Simulation summary

Calculations on LuMoO4I (space group No. 12) with BEEF-vdW (remark: doubtful) yield a hole effective mass m_h* harmonically averaged over directions of 0.864 m₀. Calculations on Cd2HgZnTe4 (space group No. 38) with r2SCAN yield a hole effective mass m_h* harmonically averaged over directions of 0.157 m₀.